First-principles data

Hf₅N₄ (R3̄m, no. 166) was studied in DFT (r2SCAN), where its lattice constant a equals 3.189 Å and its lattice constant c equals 39.40 Å.
A neutral As vacancy (next to 4 Ga) in Ga4BAs5 (I-4) (40-atom cell, from the pure elements) was studied in hybrid DFT (HSE06) (remark: doubtful: it includes the strain energy of another functional's geometry), where its formation energy equals 3.8 eV.